DFT results

zinc-blende GaSb (F-43m), Na on Ga's site, charge -2, Na relaxed off the site, like an interstitial beside a vacancy by DFT-PBEsol (remark: from a small supercell, whose images affect the defect strongly) → length of each of the 3 shortest Na–Ga contacts, counting neighbors of Na and of its unrelaxed position 2.89 Å, length of each of the 3 shortest Na–Sb contacts, counting neighbors of Na and of its unrelaxed position 2.90 Å, sodium–antimony separation for the 4th to 6th nearest Sb atoms in the combined coordination environment of Na and its original site 3.19 Å, Na–Sb distance (7th nearest Sb among the neighbors of Na and of its original site) 4.50 Å